Task: estimate the PBEsol + SOC result for YGaI (P-3m1).
Answer: superconducting temperature at other mu star (0.10) 0.00 K and superconducting temperature at other mu star (0.16) 0.00 K

Q: What does r2SCAN give for Sr5Zn3 (P4/mmm)?
A: The superconducting temperature at other mu star (0.10) is 0.00 K and the superconducting temperature at other mu star (0.16) is 0.00 K.

Task: estimate the r2SCAN result for Nb5Ge3 (I4/mcm).
Answer: superconducting temperature at other mu star (0.10) 1.3 K and superconducting temperature at other mu star (0.16) 0.22 K

Q: What does r2SCAN give for MnP-type NiGe?
A: The superconducting temperature at other mu star (0.10) is 0.00 K and the superconducting temperature at other mu star (0.16) is 0.00 K.

Q: What does r2SCAN give for Zr3Rh (Cmcm)?
A: The superconducting temperature at other mu star (0.10) is 7.8 K and the superconducting temperature at other mu star (0.16) is 4.8 K.

Task: estimate the PBEsol + SOC result for HfZr2C3 (P-3m1).
Answer: superconducting temperature at other mu star (0.10) 0.00 K and superconducting temperature at other mu star (0.16) 0.00 K

Task: estimate the PBEsol + SOC result for Ba2Bi (I4/mmm).
Answer: superconducting temperature at other mu star (0.10) 0.87 K and superconducting temperature at other mu star (0.16) 0.29 K

Task: estimate the r2SCAN result for Pt2Sn3 (P63/mmc).
Answer: superconducting temperature at other mu star (0.10) 0.46 K and superconducting temperature at other mu star (0.16) 0.00 K

Task: estimate the r2SCAN result for Zr2CSb (P63/mmc).
Answer: superconducting temperature at other mu star (0.10) 3.7 K and superconducting temperature at other mu star (0.16) 1.5 K

Task: estimate the r2SCAN result for Zr2NiAs (P21/m).
Answer: superconducting temperature at other mu star (0.10) 0.35 K and superconducting temperature at other mu star (0.16) 0.00 K

Task: estimate the r2SCAN result for La4As3 (I-43d).
Answer: superconducting temperature at other mu star (0.10) 6.8 K and superconducting temperature at other mu star (0.16) 4.3 K

Task: estimate the r2SCAN result for Ti2In2N (R-3m).
Answer: superconducting temperature at other mu star (0.10) 5.3 K and superconducting temperature at other mu star (0.16) 2.1 K

Task: estimate the PBEsol + SOC result for SrYSn6 (P4/mmm).
Answer: superconducting temperature at other mu star (0.10) 3.5 K and superconducting temperature at other mu star (0.16) 1.9 K

Q: What does PBEsol + SOC give for InSb2Te4 (R-3m)?
A: The superconducting temperature at other mu star (0.10) is 6.4 K and the superconducting temperature at other mu star (0.16) is 4.2 K.

Q: What does PBEsol + SOC give for Sc2Pt (Pnma)?
A: The superconducting temperature at other mu star (0.10) is 1.5 K and the superconducting temperature at other mu star (0.16) is 0.43 K.

Q: What does r2SCAN give for La2Ni2In (P4/mbm)?
A: The superconducting temperature at other mu star (0.10) is 3.5 K and the superconducting temperature at other mu star (0.16) is 1.9 K.